DFT-PBE run on cubic Cu₃PtAl₁₂ (Im-3m) finished: DOS within ~0.4 eV of EF = 0.344 states/eV per atom, ΔH_mix relative to CuAl₃ (Pm-3m) and PtAl₃ (Pm-3m) = -5.227 meV atom⁻¹